[TASK] CsK2Au3 in P4/mmm, No. 123: hole effective mass (harmonic mean over directions) = 0.241 m_0
[r2SCAN+D3(BJ)-ATM] ZnSnPAs in R3m (remark: doubtful: the gap is so narrow that the bands may be inverted): hole effective mass (harmonic mean over directions) = 0.128 m_0
[mBEEF] NaLi2YP2 in P-3m1, No. 164: hole effective mass (harmonic mean over directions) = 0.345 m_0
[r2SCAN+D3(BJ)-ATM] Cs2CdS2 in Ibam (remark: doubtful): hole effective mass (harmonic mean over directions) = 2.034 m_0
[DFT (r2SCAN)] Cd3Al3Sb2AsSe3 in Cm, No. 8: hole effective mass (harmonic mean over directions) = 0.229 m_0, highest zone-center phonon frequency of the computed cell = 342.6 cm-1, energy relative to the composition-weighted average of CdAlAsSe and CdAlSbSe in their R3m forms = -0.220 meV atom⁻¹
[DFT (r2SCAN)] Na3InI5Cl in P1 (remark: doubtful): hole effective mass (harmonic mean over directions) = 1.788 m_0
[DFT (LDA)] KN3 in R-3m: hole effective mass (harmonic mean over directions) = 2.210 m_0, elastic stiffness c11 = 26.52 GPa, elastic stiffness c12 = 15.36 GPa, elastic stiffness c13 = 24.23 GPa, elastic stiffness c33 = 67.65 GPa
[DFT (r2SCAN)] MgAg2SiSe4 in I-4, No. 82: hole effective mass (harmonic mean over directions) = 0.991 m_0
[DFT (LDA)] KGaS3 in Cmc2_1, No. 36: hole effective mass (harmonic mean over directions) = 0.500 m_0
[DFT (r2SCAN)] Sn2HfSiO8 in C2/m, No. 12: hole effective mass (harmonic mean over directions) = 1.691 m_0, G_Hill = 117.3 GPa, VRH Young's modulus = 300.6 GPa, νH = 0.282, longitudinal wave velocity of the polycrystalline aggregate = 7.322 km/s
[r2SCAN+D3(BJ)] GaAlS3 in Cmc2_1, No. 36: hole effective mass (harmonic mean over directions) = 1.061 m_0
[BEEF-vdW] Ge2SO3 in Cm (remark: doubtful): hole effective mass (harmonic mean over directions) = 0.540 m_0
[r2SCAN+D4] Mg2AsN3 in Cmc2_1, No. 36: hole effective mass (harmonic mean over directions) = 1.315 m_0
[HLE17] Au2MnGeS4 in I-4, No. 82: hole effective mass (harmonic mean over directions) = 1.057 m_0, max. atomic spin moment ms = 4.448 Bohr magnetons
[DFT (r2SCAN)] ScAlO3 in Pmn2_1, No. 31 (remark: doubtful): hole effective mass (harmonic mean over directions) = 2.484 m_0
[DFT-PBEsol] KRbNa2Se2 in P4mm, No. 99 (remark: doubtful): hole effective mass (harmonic mean over directions) = 1.191 m_0